Computed values

barium copper manganese selenide (BaCuMnSe₃) (space group No. 63) / HSE06 / theoretical E_gap 0.00 eV
C2 Si1 Ti1 (space group No. 26), point defect Sc_Ti, 1 out of 8 / HSE06 (remark: doubtful: it includes the strain energy of another functional's geometry) / energy of substitution 1.21 eV
iridium germanide (IrGe₄) (space group No. 152), point defect Au_Ir, 1 out of 6 / AM05 / electronic density of states near the Fermi level (within about 0.4 eV) 0.232 states/eV per atom
K4TlInCl6 (space group C2/m) / PBEsol / transverse sound velocity v_t of the polycrystalline aggregate 1.691 km/s / elastic Debye temperature θ_D 179.7 K